Calculated properties

| compound | space group | system | method | remark | result |
|---|---|---|---|---|---|
| L21 TaNi2Al | - | - | HISS | - | D(E) averaged from about 0.2 eV below to about 0.2 eV above E_F 0.325 states/eV per atom; average Fermi velocity 5.670 10⁵ m/s |
| Ruddlesden-Popper Ba2SnO4 | I4/mmm | +0.5% uniaxial strain along [001] | DD-RSH-CAM | - | theoretical E_g 5.58 eV |
| barium aluminate | Ama2, orthorhombic | - | PBEsol | - | static dielectric constant ε_0 10.8 |
| Ga4PAs2Sb | I-4, tetragonal | - | TM | - | formation energy from the elements -0.24 eV atom⁻¹ |
| Mg3ZnO4 | P3m1 | +1% uniaxial strain along [0001] | r2SCAN | - | a 3.231 Å; c 10.51 Å; density 3.534 g/cm³; avg. NN distance r_NN 1.973 Å; minimum distance from O to its nearest neighbors 1.963 Å; longest O bond length in the first coordination shell 1.989 Å |
| AgCuN2 | C2/m | - | PBEsol | - | minimum optical phonon frequency ω_min at the Γ point (imaginary modes negative) 136.9 1/cm |
| Ga4AlAs5 | R3m, rhombohedral | - | r2SCAN | - | conduction-band effective mass 0.07 m0 |
| V2Mn | I4/mmm, tetragonal | biaxially strained by -0.5% in the (110) plane | optB88-vdW | - | D(E) averaged from about 0.2 eV below to about 0.2 eV above E_F 0.507 states/eV per atom; average Fermi velocity 5.144 10⁵ m/s; strain energy E_s 0.688 meV/atom; mean in-plane normal stress in the tension-positive convention -1.792 GPa |
| TiNbCo10 | C2/m | - | LDA | - | D(E) averaged from about 0.4 eV below to about 0.4 eV above E_F 1.264 states/eV per atom; spin polarization near the Fermi level -30.49 %; maximum local spin moment 1.232 μ_B |
| IrIn2 | I4/mcm | - | HSE06 | without LO-TO splitting | maximum zone-center phonon frequency (no LO-TO splitting) 208 1/cm |
| CdZn2S3 | P63mc, hexagonal | - | r2SCAN | - | formation energy from the elements -0.91 eV atom⁻¹ |
| LaScCS | R3m, rhombohedral | - | PBEsol | - | formation energy from the elements -1.16 eV atom⁻¹ |
| KNa3Pt2H4 | P-4m2, tetragonal | - | LDA | - | formation energy from the elements -0.28 eV atom⁻¹ |
| Cs3TlF4 | R3m, rhombohedral | biaxially strained by +2% in the (0001) plane | RS-DDH | - | theoretical E_g 6.96 eV |
| Na2BrCl | P4/nmm | 4 + 4 superlattice | r2SCAN | - | density 2.790 g/cm³; avg. NN distance r_NN 2.813 Å; a 4.086 Å; c 23.01 Å; average distance from Br to its 6 nearest neighbors 2.919 Å; average distance from Cl to its 6 nearest neighbors 2.850 Å |
| RbScPH | P63mc, hexagonal | - | r2SCAN+D3(BJ) | - | average high-frequency dielectric constant 4.639; long-wavelength index of refraction (isotropic average) 2.154; birefringence (n_e − n_o) -0.381 |
| LuBr2Cl | P1, triclinic | fixed InBr2Cl cell | GAM | - | theoretical E_g 4.11 eV |
| B2 RhMn | - | - | HSE06 | - | magnetic moment per atom 2.51 μ_B/atom |
| Hf3NbC2N2 | P4/mmm, tetragonal | - | HSE06 | - | D(E) averaged from about 0.2 eV below to about 0.2 eV above E_F 0.244 states/eV per atom |
| In5N4Sb | R3m, rhombohedral | - | HSE06 | - | theoretical E_g 0.00 eV |
| In2BiSbS6 | Pmn21, orthorhombic | - | PBEsol | - | bulk modulus 36 GPa |
| Ta2Zr2VN5 | P-6m2 | - | PET-OMat-S (machine-learned potential) | - | cell volume per atom 11.0 Å³/atom |
| Ta5ZrC3 | P3m1, trigonal | - | MACE-MPA-0 (machine-learned potential) | doubtful: the cell is unstable against strain in DFT | second-order elastic constant C44 62.25 GPa; ν (Hill average) 0.329; polycrystalline longitudinal sound velocity 5.267 km s⁻¹; polycrystalline shear wave velocity 2.660 km s⁻¹; Θ_D (elastic) 366.6 K |
| Cu2Ga2Se3Te | C2 | - | LDA | without LO-TO splitting | maximum zone-center phonon frequency (no LO-TO splitting) 247 1/cm |
| TaRh | P4/mmm, tetragonal | - | LDA | - | minimum optical phonon frequency ω_min at the Γ point (imaginary modes negative) 142.2 1/cm |
| BiAlSb2S6 | R3m | - | HSE06+D3(BJ) | without LO-TO splitting | maximum zone-center phonon frequency (no LO-TO splitting) 378 1/cm |
| CaNiZn | Imma, orthorhombic | - | PBEsol | - | polycrystalline longitudinal sound velocity 4.668 km s⁻¹; polycrystalline shear wave velocity 2.387 km s⁻¹; Θ_D (elastic) 311.6 K |
| Sr2BiCl | R-3m, rhombohedral | - | HSE12 | - | cell volume per atom 36.1 Å³/atom |
| LaRu | P63/mmc | - | r2SCAN | - | ρλ product along [001] 7.824 10⁻¹⁶ Ω m² |
| Pd2LiCd5 | Cmmm, orthorhombic | - | HSE06 | doubtful: it relaxed to a cell whose proportions differ from the given one's by over 8%; without LO-TO splitting | maximum zone-center phonon frequency (no LO-TO splitting) 335 1/cm |
| CV2 | P-3m1, trigonal | - | PET-OMat-S (machine-learned potential) | - | minimum optical phonon frequency ω_min at the Γ point (imaginary modes negative) 224.8 1/cm |
| SrCd2PbTeSe3 | Pm, monoclinic | - | PET-OMAD-S (machine-learned potential) | without LO-TO splitting | maximum zone-center phonon frequency (no LO-TO splitting) 199 1/cm |